Calculated properties

formula; case; theory; remark; oxygen K-edge absorption threshold shift ΔE relative to the same atom in the absence of the defect [eV]; shift in the center of gravity of the O K-edge absorption relative to the same atom without the defect [eV]
amorphous In-Ga-Zn-O (In:Ga:Zn = 3:2:1); "O atom (of a hydroxyl; neighbours Zn at 2.03 Å (which has 3 O), In at 2.23 Å (6 O); H at 0.985 Å; 0.98 Å from the defect) at interstitial H (charge +1; as a hydroxyl; nearest metals Zn at 2.4 Å, In at 2.6 Å, Zn at 2.8 Å, Ga at 3.2 Å and Ga at 3.4 Å)"; LAK with a full core hole on r²SCAN geometries; "such values missed their lab check; a learned potential made the glass"; 1.19; 0.50
a-InGaZnO4 (low density, 4.75 g/cc); "O atom (neighbours In at 2.13 Å (which has 4 O), In at 2.13 Å (5 O), Zn at 2.17 Å (4 O), In at 2.27 Å (5 O); 2.28 Å from the defect) at an O vacancy (charge +2; the missing O was bonded to 3 In and 1 Ga; nearest metals In at 2.4 Å, In at 2.6 Å, Ga at 2.7 Å, In at 3.0 Å and Zn at 3.6 Å)"; LAK with a full core hole on r²SCAN geometries; "such values missed their lab check; a learned potential made the glass; the structure isn't a minimum in HSE06; includes a lasting rearrangement of the glass"; -0.33; -0.43